DFT results

r2SCAN meta-GGA gives a defect pair of a substitutional tellurium atom and a substitutional carbon atom (TeSi–CSi) in diamond cubic Si in Fd-3m, cubic (spin state with total moment 1 μB for defect charge +1 and 0 μB for defect charge 0) (remark: such barriers missed their lab check, and real ones can be far lower) a Marcus capture barrier (electron capture at charge +1) of 0.42 eV, a classical capture barrier from the configuration-coordinate curves (hole capture at charge 0) of 0.12 eV and a Marcus capture barrier (hole capture at charge 0) of 0.10 eV.

HISS predicts that a platinum-on-zirconium substitution (PtZr) in monoclinic ZrO2 in P21/c, monoclinic (total magnetic moment 1 μB for q = -1 and 0 μB for q = -2, metastable configuration at q = -1) (remark: one charge is never the lowest (negative U); the host also self-traps holes; such barriers missed their lab check, and real ones can be far lower) has a Marcus capture barrier (hole capture at charge -2) of 0.70 eV.